{"formula": "[Zn(C6H5O3)(H2O)4]+ in water", "case": "octahedral, singlet, ligand bound by 1 carbonyl O and 1 phenolic O; ligand, in any protonation state: maltolate", "xc": "ωB97M-V/SMD//B3LYP-D4 with no outer waters", "Wiberg bond order from Zn to the ligand's phenolic O": 0.16, "Wiberg bond order from Zn to the ligand's carbonyl O": 0.12, "minimum zinc–water Wiberg bond index": 0.09, "WBI_max(Zn–OH₂)": 0.11}